Computed values

Task: estimate the r²SCAN+SOC result for MgLaGa2Al (I-4m2, No. 119).
Answer: DOS within ~0.2 eV of EF 0.461 states/eV per atom